Calculated properties

Within the mean of r2SCAN and BEEF-vdW, a +10%-strained palladium (111) surface with adsorbed O atoms is found to have a O adsorption energy at 1/4 ML of -1.46 eV, a O adsorption energy from 1/4 to 1/2 ML of -1.03 eV, a O adsorption energy from 1/2 to 1 ML of -0.22 eV, a change in work function at 1/4 ML of 0.57 eV, a upright O vibration at 1/4 ML of 304 cm⁻¹ and an energy of swapping the top two layers under oxygen of 0.00 eV/atom. Within r2SCAN (VASP, free layers: 3, k points: 12, layers: 7), a +0.5%-strained rhenium (0001) surface with adsorbed O atoms is found to have a O adsorption energy at 1/4 ML of -3.76 eV and a change in work function at 1/4 ML of 0.06 eV. oxygen on a monolayer of W on Mo(110) was studied in r2SCAN (VASP, free layers: 3, k points: 12, layers: 7), where its O adsorption energy at 1/4 ML equals -4.21 eV and its change in work function at 1/4 ML equals -0.05 eV. oxygen on Nb(110) at +0.5% strain was studied in the mean of r2SCAN and BEEF-vdW, where its O adsorption energy at 1/4 ML equals -4.82 eV, its upright O vibration at 1/4 ML equals 467 cm⁻¹ and its energy of swapping the top two layers under oxygen equals 0.00 eV/atom. Within RPA (GPAW), oxygen adsorbed on a single atomic layer of osmium on silver (111) subjected to -3% strain is found to have a O adsorption energy at 1/4 ML of -3.41 eV. oxygen adsorbed on a single atomic layer of cobalt on nickel (111) subjected to +3% strain was studied in r2SCAN (our DFT code, four layers), where its O adsorption energy at 1/4 ML equals -3.04 eV and its O adsorption energy from 1/4 to 1/2 ML equals -1.99 eV. oxygen on Zn_ML/Ru(0001) was studied in the mean of r2SCAN and BEEF-vdW, where its O adsorption energy at 1/4 ML equals -1.83 eV, its upright O vibration at 1/4 ML equals 417 cm⁻¹ and its energy of swapping the top two layers under oxygen equals 0.40 eV/atom. Within r2SCAN (VASP, four layers), oxygen on Rh(111) at -3.5% strain is found to have a O adsorption energy at 1/4 ML of -2.01 eV and a upright O vibration at 1/4 ML of 533 cm⁻¹.